Formula	Space group	System	Theory	Remark	Result
a-InGaZnO4 (cooling rate 270 K/ps)	-	O atom (neighbours Ga at 1.80 Å (which has 3 O), Zn at 1.94 Å (5 O), In at 2.11 Å (6 O); 2.75 Å from the defect) at an O vacancy (charge +1; the missing O was bonded to 1 In, 1 Ga and 2 Zn; nearest metals Ga at 1.8 Å, Zn at 2.1 Å, In at 2.3 Å, Zn at 2.7 Å and Ga at 3.5 Å)	HSE06 on r²SCAN geometries	a learned potential made the glass; it may ionize in a larger cell; this form is never the stable one in HSE06	s-orbital spin population in the atom's PAW sphere 0.006 electrons; p-orbital spin population in the atom's PAW sphere 0.071 electrons
O-deficient orthorhombic Pca2_1 HfO2 with uncompensated vacancies on 3.12% of the O sites	-	(111) layer strained -2% along both in-plane axes, Hf32O62 cell, single ferroelectric domain, long axis labeled 1, polarized along axis 3 relative to the fluorite structure	r²SCAN+rVV10	not checked against measurements	piezoelectric tensor component e33 -2.08 C/m2; piezoelectric tensor component e31 -1.12 C/m2; piezoelectric tensor component e32 -1.52 C/m2; piezoelectric tensor component e15 -0.09 C/m2; piezoelectric tensor component e24 0.70 C/m2
amorphous SiO2 with 4.1 OH per nm²	-	reaction Al(iBu)3 → AlC8H18* + C4H9* (Al(iBu)3 = triisobutylaluminium), 1.45 nm² cell	optB88-vdW//r²SCAN+rVV10	not checked against measurements; one patch of a glass that a learned potential made; the slab has a lower form	ΔE, separated reactants → adsorbed products, annealed surface -2.28 eV
amorphous HfO2 with 6.7 OH per nm²	-	reaction O-H* + SiMe3Cl → O-SiMe3* + HCl (SiMe3Cl = chlorotrimethylsilane), 1.19 nm² cell	HSE06-D3(BJ)//r²SCAN+rVV10	r2SCAN+rVV10 missed its lab check on barriers; a lower path may exist; one patch of a glass that a learned potential made	activation barrier from the adsorbed state 0.98 eV; energy of the transition state with respect to the separated reactants -0.05 eV
Be + Na system (two neutral atoms in free space)	-	spin treatment: unrestricted, state: lowest found	scalar-relativistic r²SCAN	-	⟨S²⟩ value at R = 2 Å 0.77; ⟨S²⟩ value at R = 2.2 Å 0.77; ⟨S²⟩ value at R = 2.4 Å 0.78; ⟨S²⟩ value at R = 2.6 Å 0.78
MoHO2Br* dissociation to MoO2Br* + H* at the (110) surface of molybdenum	-	-	r²SCAN+rVV10//rev-vdW-DF2	this method puts whole depositions too far uphill	energy of reaction with all species adsorbed separately -0.18 eV
diamond cubic Si	Fd-3m	point defect Cl_Si	DD-RSH-CAM	a charge may not be stable	max. stable charge state q 2 e
AlH(N(CH3)3) adsorbed on Rh(111)	-	-	optB88-vdW//rev-vdW-DF2	the same calculation in rev-vdW-DF2 missed its lab check	energy of formation from Al(s), CH4(g), NH3(g) and H2(g) -0.65 eV
bare RuAl (110) substrate	-	surface Ru atom (bonded to 6 Al and 4 Ru, and to Cl of the adsorbate; 0.1 Å above the adsorbate-free surface's top heavy atom) beside intact adsorbed HCl, 1.00 nm⁻² coverage	RPBE ΔSCF on r²SCAN+rVV10 geometries	its lab check passed, but had no case like this; at best metastable, as a reacted form is lower	Ru 3d5/2 binding energy shift relative to the substrate peak 0.05 eV
Y adatom on a free-standing 1H-MoS2 monolayer containing a single top-layer S vacancy	-	-	HSE06+rVV10 on r²SCAN+rVV10 geometries	not checked against measurements	permeation barrier through the sheet from the upper side, relative to the adsorption site where the atom lands 6.57 eV; crossing barrier from the lower face to the upper face, with the landed adatom as initial state 4.20 eV
beta-Ga2O3	C2/m	N_O–V_Ga complex, charge +3, spin 1/2, on the Ga site with 4 O at a mean 1.84 Å and the O site with 3 Ga at a mean 1.91 Å, about Cs symmetry, nucleus: Ga with 5 O at 1.89 to 2.03 Å, 3.27 Å from the atom with the most spin, mean of 2 alike	DD-PBE0 on HSE06 geometries	-	⁶⁹Ga quadrupole coupling constant 18.8 MHz; atomic spin population (Voronoi partitioning) 0.002 electrons
amorphous In-Zn oxide (In:Zn = 5:1)	-	metal atom (of those within 4 Å) whose 1s level changes most at interstitial H (charge +1)	r²SCAN ΔSCF	not checked against measurements; a learned potential made the glass	1σ spread of the In 3d core-level binding-energy shift over 5 sites where that atom is In 0.07 eV
Al(CH3CH(CH2)CH3)3 adsorbed on Al-terminated Al3Ta(110)	-	-	rev-vdW-DF2	this method missed its lab check on binding energies; some starts fell apart, so it may be short-lived	harmonic ΔG_ads at 200 °C, 10 Pa 0.30 eV; harmonic ΔG_ads at 300 °C, 10 Pa 0.60 eV; harmonic ΔG_ads at 400 °C, 10 Pa 0.90 eV
P42/nmc-phase ZrO2 with 3.12% La and 3.12% Gd cation substitution, compensated by vacancies on 1.56% of the O sites	-	σ = 0, single SQS configuration, Zr30LaGdO63	r²SCAN+rVV10	not checked against measurements	mean high-frequency relative permittivity 5.05
Ni2Si	Pnma	H trapped at a vacancy of Si, H next to 5 Ni	r2SCAN meta-GGA	rough, from a coarse k-mesh	V_rel -4.4 Å³
CH2C(CH2)NH2* dissociation to CH2C(CH2)NH* + H* at the (111) surface of copper	-	-	harmonic transition-state theory on r²SCAN+rVV10//rev-vdW-DF2	the same calculation in rev-vdW-DF2 missed its lab check on barriers	log10 kf(200 °C) in s⁻¹ -0.3; log10 kf(300 °C) in s⁻¹ 2.1; log10 kf(400 °C) in s⁻¹ 3.8; common logarithm of the rate constant of the back reaction in s⁻¹ per site, at 300 °C and unit coverages 4.9